{"compound": "MoSi2", "space_group": "I4/mmm", "system": "C11b structure, in compression along [001], other stresses relaxed", "method": "r²SCAN", "remark": "past the first instability in r2SCAN", "distance between the Mo-Si neighbours that the load stretches most (at 18% compressive strain) [Å]": 2.614, "distance between the Mo-Si neighbours that the load stretches most (at 20% compressive strain) [Å]": 2.622, "distance between the Mo-Si neighbours that the load stretches most (at 22% compressive strain) [Å]": 2.631, "distance between the Mo-Si neighbours that the load stretches most (at 24% compressive strain) [Å]": 2.638, "distance between the Mo-Si neighbours that the load stretches most (at 26% compressive strain) [Å]": 2.648, "distance between the Mo-Si neighbours that the load stretches most (at 28% compressive strain) [Å]": 2.660}